Calculations on a vacuum-separated ZrO2 (-111) slab containing 6 cation layers and constructed from the monoclinic structure (space group P21/c) (unpassivated slab, 1 Sn in place of Zr per 44 Å² in-plane cell, dopants in the second cation plane from the surface) with one-shot HSE06 on r2SCAN+rVV10 orbitals and geometries (remark: not checked against measurements) yield a solution energy (taking up rutile SnO2 and giving off monoclinic ZrO2) of 0.551 eV per Sn.